monoclinic SrRuO4F (space group C2/m)
functional: HISS
net spin moment: 0.1 μB/atom

tetragonal AgHg2GaS4 (space group I-42m)
functional: PBEsol
volume: 23 A^3/atom

SiPtO4 (space group P2/m)
functional: HSE06
calculated E_g (direct): 1.901 eV

monoclinic TiSnSe4 (space group C2/m), +2.4% biaxial strain in (100), no Poisson relaxation
functional: rVV10
nearest-neighbor distance averaged over all atoms: 2.660 Å
d_min(Sn–first shell): 2.789 Å
largest Sn–ligand distance in the first coordination shell: 2.857 Å

Rb3O4F (space group I4/mmm)
functional: HSE06
elastic constant C33: 45.24 GPa
elastic constant C44: 5.16 GPa
isotropic Poisson ratio (VRH): 0.300
longitudinal sound velocity v_l (polycrystalline): 3.214 km/s
polycrystalline shear wave velocity: 1.717 km/s
θ_D from the mean sound velocity: 207.9 K

monoclinic Zr3S3Se2Te (space group Cm)
functional: HSE06+D3(BJ)
calculated band-gap energy: 0.5 eV

tetragonal Tl2ZnF4 (space group I4/mmm), at the lattice parameters of K2ZnF4
functional: HSE06+BSE
RI at 589 nm (incl. excitons): 2.184

orthorhombic La2AgCu (space group Amm2)
functional: r2SCAN
lowest optical-branch frequency at the BZ center (negative for an imaginary mode): 58.43 cm-1

trigonal PtAuIn2 (space group P-3m1)
functional: PBEsol
lowest optical-branch frequency at the BZ center (negative for an imaginary mode): 84.15 cm-1
phonon resistivity ρ_ph perpendicular to c at T = 300 K: 5.695 micro-ohm cm
ρ_c (phonon-limited, 300 K): 14.32 micro-ohm cm
EPC constant λ: 0.357
mean free path l_e of conduction electrons at 300 K: 15.70 nm

hexagonal YAgSn (space group P-6m2)
functional: r2SCAN
formation energy: -0.6 eV per atom

monoclinic Al3Ga2Sb2As3 (space group Cm), (001) plane strained biaxially by -1%
functional: r2SCAN
volume: 25 A^3/atom

orthorhombic Hg3ZnSeTe3 (space group Pmm2), (001) plane strained biaxially by +1.6%
functional: r2SCAN
volume: 32 A^3/atom

cubic LiZrRhSn (space group F-43m), -2.25% biaxial strain in (001), no Poisson relaxation
functional: r2SCAN
energy relative to the unstrained structure: 18.53 meV atom⁻¹
average in-plane normal stress (+ tensile, − compressive): -7.794 GPa

trigonal MgTlO6Br (space group P312), at the lattice parameters of MgTlO6I
functional: r2SCAN
density of states N(E) averaged over approximately E_F ± 0.2 eV: 0.460 states/eV per atom

tetragonal CuIn2AsSe2 (space group I-4m2), at the lattice parameters of CuIn2AsTe2
functional: B3PW91
calculated band-gap energy: 0.2 eV

tetragonal AgGa3As2Te2 (space group P-4m2)
functional: PBEsol
remark: without LO-TO splitting
highest-frequency Γ mode without LO–TO splitting: 251 cm-1